First-principles data

With r2SCAN+rVV10, we obtain for iron replacing aluminum in AlSb in F-43m, no. 216 an unpaired electron number in the q = 0 state of 5, an unpaired electron number in the q = -1 state of 4, an unpaired electron number in the q = -2 state of 3, a μ_Fe in the PAW sphere at defect charge state q = 0 of 3.53 μ_B, a μ_Fe in the PAW sphere at defect charge state q = -1 of 3.27 μ_B and a μ_Fe in the PAW sphere at defect charge state q = -2 of 2.74 μ_B.

Calculations on the ligand transfer Cl* + HI → I* + HCl, which hands I to a top Ni atom (originally bonded to 5 Cl) on NiCl2(10-14) (1.44 nm² cell) with r2SCAN+rVV10 yield a ZPE correction to E_ads before reaction of 0.03 eV and a difference in zero-point vibrational energy between the separated products and the separated reactants of 0.02 eV.

Calculations on atomic C on O-precovered Ru(0001) (9.8 O/nm²) (A = 1.02 nm²) with rev-vdW-DF2 (remark: this method missed its lab check on clean surfaces) yield a formation energy with CH4(g) and H2(g) as reference states of 2.44 eV and a weakening of adsorption relative to the clean surface (positive if weaker) of 1.33 eV.

Calculations on CHOH adsorbed on Si-terminated NiSi2(111) with rev-vdW-DF2 yield a shortest C–Si bond length between adsorbate and surface of 1.83 Å, an intramolecular C–H bond length of the adsorbed species of 1.10 Å, an intramolecular C–O bond length of the adsorbed species of 1.35 Å and an intramolecular O–H bond length of the adsorbed species of 0.99 Å.